Compound & Symmetry & Theory & Calculated VBM–CBM gap [eV] \\
\hline
Ba$_2$IrPtN & P4/mmm, No. 123 & r2SCAN+rVV10 & 0.00 \\
MnRhAsO6 & P-31c & DFT-HSE06 & 0.00 \\